compound & symmetry & case & method & remark & result \\
\hline
IrSc6Sb2 & P-62m, hexagonal & (10-10) face, 19.8 Å thick film & rMS-RPBEl & - & average DOS within approximately ±0.2 eV of the Fermi level 1.074 states/eV per atom \\
Hf2Mo3Si4 & P21/c & (010) surface, 10.0 Å film & HSEsol & - & average DOS within approximately ±0.2 eV of the Fermi level 0.340 states/eV per atom \\
Ru2V3 & P4/mmm, tetragonal & (110) face, 6.3 Å thick film & r²SCAN+rVV10 & doubtful & average DOS within approximately ±0.2 eV of the Fermi level 1.012 states/eV per atom \\
RhRuMgSi & F-43m, cubic & - & r²SCAN & - & average DOS within approximately ±0.2 eV of the Fermi level 0.270 states/eV per atom; average vF 8.395 10⁵ m/s \\
MoW & - & (100) surface slab, ≈8 Å thick, Mo → Ta substitution at the outermost Mo sites & HSE & - & average DOS within approximately ±0.2 eV of the Fermi level 0.624 states/eV per atom \\
CuRuCaSi2 & I-4m2, tetragonal & (100) face, 11.9 Å thick film & N12 & - & average DOS within approximately ±0.2 eV of the Fermi level 0.516 states/eV per atom \\
NiPd2Co2 & R3m, rhombohedral & (11-20) face, 6.5 Å thick film & HSE & doubtful: the run may have ended in a false, metastable or unconverged electronic or spin state & average DOS within approximately ±0.2 eV of the Fermi level 0.226 states/eV per atom; degree of spin polarisation around EF 2.26 %; maximum spin magnetic moment on a single atom 2.250 Bohr magnetons \\
InAg2Ca & P6_3/mmc, hexagonal & (10-10) face, 4.1 Å thick film & WC & doubtful & average DOS within approximately ±0.2 eV of the Fermi level 0.468 states/eV per atom \\
AlCuRu4Mo2 & R-3m, rhombohedral & (11-20) face, 10.6 Å thick film & HSE & - & average DOS within approximately ±0.2 eV of the Fermi level 0.379 states/eV per atom \\
Hf2VS4Te2 & C2/m & - & PBEsol+SOC & doubtful & average DOS within approximately ±0.2 eV of the Fermi level 0.531 states/eV per atom \\
Sn2AuPtSr & P4/nmm, tetragonal & (100) face, 4.7 Å thick film & BLYP & - & average DOS within approximately ±0.2 eV of the Fermi level 0.524 states/eV per atom \\
Al6IrSi2 & P-62m, hexagonal & (10-10) face, 17.3 Å thick film & mBEEF & - & average DOS within approximately ±0.2 eV of the Fermi level 0.207 states/eV per atom \\
AlPd2LaMg & P4/nmm, tetragonal & (100) face, 8.5 Å thick film & HSE & - & average DOS within approximately ±0.2 eV of the Fermi level 0.495 states/eV per atom \\
Mo2Ta5 & I4/mmm, tetragonal & (101) face, 9.6 Å thick film & GGA-PBEsol & - & average DOS within approximately ±0.2 eV of the Fermi level 0.881 states/eV per atom \\
Al2NiY & Cmmm, orthorhombic & (100) face, 10.4 Å thick film & GGA-PBEsol & - & average DOS within approximately ±0.2 eV of the Fermi level 0.813 states/eV per atom \\
NbGe & - & (001) surface slab, approximately 10 Å thick & HSE12s & - & average DOS within approximately ±0.2 eV of the Fermi level 0.342 states/eV per atom \\
ScZr4In & Cmmm & (010) surface, 14.1 Å film & WC & - & average DOS within approximately ±0.2 eV of the Fermi level 1.542 states/eV per atom \\
Rh6Ti2B & Fm-3m, cubic & - & r²SCAN & - & average DOS within approximately ±0.2 eV of the Fermi level 0.562 states/eV per atom \\
La2RuPd & Fm-3m & (110) surface, 5.0 Å film & optB88-vdW & - & average DOS within approximately ±0.2 eV of the Fermi level 0.745 states/eV per atom \\
Cu2Ni3Co & P4mm, tetragonal & (110) face, 3.5 Å thick film & GGA-PBEsol & - & average DOS within approximately ±0.2 eV of the Fermi level 1.374 states/eV per atom; maximum spin magnetic moment on a single atom 1.855 Bohr magnetons \\
CrN & P6_3/mmc, hexagonal & (11-20) face, 6.6 Å thick film & GGA-PBEsol & doubtful & average DOS within approximately ±0.2 eV of the Fermi level 0.721 states/eV per atom; degree of spin polarisation around EF 1.70 %; maximum spin magnetic moment on a single atom 0.944 Bohr magnetons \\
Ti4Ru5Si & P4/mmm & - & HSE & - & average DOS within approximately ±0.2 eV of the Fermi level 0.118 states/eV per atom \\
Ag3Au2 & Fdd2, orthorhombic & - & GGA-PBEsol & - & average DOS within approximately ±0.2 eV of the Fermi level 0.289 states/eV per atom \\
Ti6RhNi5 & C2/m & (100) surface, 19.1 Å film & BEEF-vdW & - & average DOS within approximately ±0.2 eV of the Fermi level 1.189 states/eV per atom \\
Ta4NbIr5 & P4/mmm & - & HSE & - & average DOS within approximately ±0.2 eV of the Fermi level 0.621 states/eV per atom \\
As3Se4 & R-3m & sheet, 1 layer & rev-vdW-DF2 & - & average DOS within approximately ±0.2 eV of the Fermi level 0.397 states/eV per atom \\
Hf2CuGe2 & C2/m & (001) surface, 8.6 Å film & GGA-PBEsol & - & average DOS within approximately ±0.2 eV of the Fermi level 0.810 states/eV per atom \\
Sn4CuAuCo2 & P-3m1, trigonal & (10-10) face, 7.0 Å thick film & r²SCAN & - & average DOS within approximately ±0.2 eV of the Fermi level 0.561 states/eV per atom \\
Ti4SnC2Se & P-6m2 & (11-20) surface, 4.8 Å film & LDA & - & average DOS within approximately ±0.2 eV of the Fermi level 0.430 states/eV per atom \\
Ag3Cu2 & P4/nmm & (101) surface, 8.4 Å film & HSE & - & average DOS within approximately ±0.2 eV of the Fermi level 0.254 states/eV per atom \\
AlCu4 & P2_1/m, monoclinic & (100) face, 8.4 Å thick film & HSE & - & average DOS within approximately ±0.2 eV of the Fermi level 0.286 states/eV per atom \\
SrPdSb & P-6m2 & (11-20) surface, 9.1 Å film & HISS+SOC & - & average DOS within approximately ±0.2 eV of the Fermi level 0.544 states/eV per atom \\